Calculated properties

Formula; Symmetry; System; Functional; Result
trigonal In2Au2Sn; P3m1; -; PET-MAD-S 1.6 (machine-learned potential); "elastic constant C11 77.46 GPa; elastic constant C12 67.12 GPa; elastic constant C13 47.31 GPa; elastic constant C33 67.77 GPa; elastic constant C44 9.78 GPa"
monoclinic Ga2Al6N4Sb3As; Cm; +4.5% uniaxial strain parallel to [010]; DFT-r2SCAN; volume 18.8 Å³/atom
tetragonal ordered MgSn0.5Si0.5N2; I-4; (001) plane strained biaxially by -1.5%; DSH; theoretical band gap 4.15 eV
CaYAu2Sn2; P-3m1; -; r2SCAN+D3(BJ); formation energy -0.81 eV/atom